First-principles data

Calculations on NaLiCdSnTe4 [I-4] with SOGGA11 yield a ΔEf of -0.60 eV/atom.
With PET-MAD-S 1.6 (machine-learned potential), we obtain for Al5AsSb4 [R3m] a ΔEf of -0.31 eV/atom.
With BEEF-vdW, we obtain for Ba2CoSn intermetallic [R3m] a ΔEf of -0.15 eV/atom.
With PET-OMAD-S (machine-learned potential), we obtain for Ga3BNSb3 [Amm2] a ΔEf of 0.09 eV/atom.
With GGA-PBEsol, we obtain for FeB-type LaSi [Pnma] a ΔEf of -0.77 eV/atom. As measured, it has a formation enthalpy of -130 kJ/mol, or -0.65 eV/atom (298 K).
With GGA-PBEsol, we obtain for Ba2RuRhSi2 (barium ruthenium rhodium silicide) [P-4m2] a ΔEf of -0.69 eV/atom.
Calculations on CuNi2Co3 intermetallic [P4/mmm] with HSE yield a ΔEf of -0.08 eV/atom.
Calculations on Mg3HgS4 [P-43m] with r²SCAN yield a ΔEf of -1.29 eV/atom.
With r2SCAN+D3(BJ)-ATM, we obtain for YAlSi (yttrium aluminum silicide) [P-6m2] a ΔEf of -0.69 eV/atom.
With DFT-LDA, we obtain for SrMgO2 [P4/nmm] a ΔEf of -3.08 eV/atom.
Calculations on ZrCuGe (zirconium copper germanide) [P-62m] with SCAN+rVV10 (remark: doubtful: it includes the strain energy of another functional's geometry) yield a ΔEf of -0.64 eV/atom.
With r2SCAN+SOC, we obtain for GaGe2Sb [I-42d] (remark: doubtful: it includes the strain energy of another functional's geometry) a ΔEf of -0.01 eV/atom.
With PET-OMat-S (machine-learned potential), we obtain for Pr2Zn2Al4SiGe [Amm2] a ΔEf of -0.41 eV/atom.
Calculations on nickel monosilicide (NiSi) [P4/nmm] with HSE yield a ΔEf of -0.48 eV/atom. In experiments on NiSi (Pnma), the formation enthalpy is -89.6 kJ/mol (298 K).
With DFT-LDA, we obtain for TaNb3W2Mo2 intermetallic [I4mm] (remark: doubtful: it includes the strain energy of another functional's geometry) a ΔEf of -0.08 eV/atom.
Calculations on ZnGa2GeO6 [P-3m1] with MACE-MPA-0+D3(BJ) (machine-learned potential) yield a ΔEf of -1.77 eV/atom.